Simulation summary

1. WGeSi (space group C2/m), +1.2% isotropic strain within the (010) plane: r2SCAN meta-GGA DOS near E_F (about ±0.4 eV) 0.169 states/eV per atom, strain energy per atom 5.799 meV per atom, average in-plane normal stress (+ tensile, − compressive) 5.438 GPa
2. CuLaOSe (space group P4/nmm), -1.5% isotropic strain within the (110) plane: r2SCAN+D3(BJ) orientationally averaged effective hole mass (harmonic average) 0.677 m_0, strain energy per atom 3.810 meV per atom, average in-plane normal stress (+ tensile, − compressive) -2.240 GPa [experiment: CuLaOSe (P4/nmm): hole mass 1.6 m_e (film, 1.7e+21 carriers per cm³, Mg-doped, degenerate, Drude analysis with Hall data, free-carrier absorption)]
3. TaFeLaKO₆ (space group P4mm): r2SCAN+rVV10 (remark: not the ground state; doubtful: it includes the strain energy of another functional's geometry) ΔE_f -2.86 eV per atom
4. CdMgTe₂ (space group R3m): GW (G₀W₀@PBE) calculated direct band gap 2.271 eV
5. NaMn2Si3O9 (space group P-1): r2SCAN meta-GGA total magnetic moment per atom 0.60 Bohr magnetons per atom
6. CuSbF₄ (space group R-3m): SevenNet-0 (machine-learned potential) volume per atom 13.8 Å³ per atom
7. GeBiSbTe4 (space group R3m), +2% biaxial strain in the (0001) plane, other dimensions held: DFT (PBEsol) strain energy per atom 7.366 meV per atom, average in-plane normal stress (+ tensile, − compressive) 1.959 GPa
8. GaScN₂ (space group R-3m): HSEsol calculated direct band gap 2.394 eV
9. AlGa₂InO₆ (space group R3), +2.25% [0001]/[11-20] shear strain: DFT (PBEsol) (remark: doubtful) orientationally averaged effective hole mass (harmonic average) 2.281 m_0
10. antifluorite Li₂Te (space group Fm-3m), [001] axis strained by -4.5%, remaining dimensions unchanged: GW (G₀W₀@PBE) calculated direct band gap 4.778 eV
11. VTiGe2Si2 (space group F222), on the lattice of HfTiGe2Si2: rev-vdW-DF2 DOS near E_F (about ±0.2 eV) 0.469 states/eV per atom
12. NbSiC₂ (space group P3m1): DFT (PBEsol) volume per atom 12.1 Å³ per atom